r2SCAN+rVV10 with HSE06 band edges predicts that P63/mmc Er(0001) on Fm-3m SrS(100) (remark: this method failed a lab check: a barrier's change between two metals on one substrate; 4f levels left out) has an electron barrier of 0.364 eV and a hole barrier of 3.05 eV.
r2SCAN+rVV10 with HSE06 band edges predicts that the NaF(100)/Ge(100) heterojunction has a valence offset (film less substrate) of -5.26 eV and a conduction offset (film less substrate) of 2.90 eV.
r2SCAN+rVV10 predicts that a SnWO₄(110)/cubic C(100) stack, coincidence cell 3 has a work of separation of 0.674 J/m², a shortest distance across of 1.38 Å and an interface dipole of -0.573 eV.
r2SCAN+rVV10 with HSE06 band edges gives the Bi₂Te₂Se(0001)/GeSb₂Te₄(0001) heterojunction a valence offset (film less substrate) of -0.696 eV and a conduction offset (film less substrate) of -0.627 eV.
r2SCAN+rVV10 gives a LuS(100)/TiAl(001) stack a work of separation of 2.14 J/m², a shortest distance across of 2.56 Å and a contact potential of -2.30 eV.
r2SCAN+rVV10 with HSE06 band edges predicts that the ZnTe(100)/orthorhombic perovskite BaTiO₃(100) heterojunction has a valence offset (film less substrate) of 3.19 eV and a conduction offset (film less substrate) of 1.71 eV.
r2SCAN+rVV10 predicts that a LiCoO₂(0001)/CuInS₂(103) stack has a work of separation of 0.933 J/m², a shortest distance across of 2.12 Å and an interface dipole of -2.85 eV.
r2SCAN+rVV10 gives Fm-3m Co2FeAl(111) on R-3c Al2O3(0001) (remark: this method failed a lab check: work of separation) a work of separation of 1.77 J/m².
r²SCAN predicts that CaPt₄Ga₂ (space group P4₂/mnm) has a formation energy of -0.83 eV/atom.
r2SCAN+rVV10 gives a ZnWO₄(111)/hexagonal CdSe(10-10) stack a work of separation of 0.609 J/m², a shortest distance across of 2.36 Å and an interface dipole of 0.549 eV.
r2SCAN+rVV10 gives P42/mnm SnO2(110) on 4H SiC(10-10) a work of separation of 2.11 J/m², a shortest distance across of 1.49 Å and an interface dipole of 0.856 eV.
r2SCAN+rVV10 predicts that single-layer Bi₂Te₃/Re(0001) has a unrelaxed work of separation of 1.70 J/m², a spacing of 2.41 Å, a work function of the contact of 4.88 eV and a change of vacuum level on adding the sheet of -0.506 eV.
r2SCAN+rVV10 with HSE06 band edges predicts that the ε-GaSe(0001)/BaAgP(0001) heterojunction has a valence offset (film less substrate) of -1.54 eV and a conduction offset (film less substrate) of -0.493 eV.
a dielectric-dependent hybrid with spin–orbit coupling gives β-Al0.25In0.25Ga1.5O3/β-Al0.5In0.5GaO3 on β-Al0.5In0.5GaO3(001) (remark: this method failed a lab check: barrier for holes) a hole barrier from the first layer into the second of -0.146 eV.
r2SCAN with HSE06 band edges gives InTi on an amorphous HfO₂ substrate (remark: a learned potential made the glass; doubtful) a hole barrier of 4.15 eV.
r2SCAN+rVV10 with HSE06 band edges gives a VRh₃(100) contact to CaS(100) (remark: this method failed a lab check: a barrier's change between two metals on one substrate) an electron barrier of 0.393 eV and a hole barrier of 3.00 eV.
r2SCAN+rVV10 predicts that a LaNi₂(110)/Ba₃MgNb₂O₉(11-20) stack (remark: this method failed a lab check: work of separation) has a work of separation of 1.80 J/m².
r2SCAN+rVV10 gives a NiSi(111)/CaGa₂As₂(10-14) stack a shortest distance across of 2.31 Å and an interface dipole of 0.934 eV.
r2SCAN+rVV10 with HSE06 band edges gives a Ta₅Si₃(110) contact to In₆S₇(001) (remark: this method failed a lab check: a barrier's change between two metals on one substrate) an electron barrier of 0.0511 eV and a hole barrier of 0.654 eV.
r2SCAN+rVV10 gives a SrZnF₄(112)/Cs₂S₃(110) stack a work of separation of 0.561 J/m², a shortest distance across of 2.33 Å and an interface dipole of 1.62 eV.
r2SCAN+rVV10 gives a Fe₃Al(111)/NiBr₂(0001) stack a shortest distance across of 2.52 Å and an interface dipole of -1.09 eV.
r2SCAN+rVV10 predicts that an Ag₂MoO₄(110)/CaF₂(110) stack has a work of separation of 0.674 J/m², a shortest distance across of 2.27 Å and an interface dipole of 1.07 eV.
r2SCAN+rVV10 with HSE06 band edges gives a K(110) contact to KO(110) (remark: this method failed a lab check: a barrier's change between two metals on one substrate) an electron barrier of 1.29 eV and a hole barrier of 2.95 eV.
r2SCAN+rVV10 gives a TmTl(100)/GeSb₂Te₄(0001) stack, coincidence cell 2 (remark: this method failed a lab check: work of separation) a work of separation of 2.59 J/m².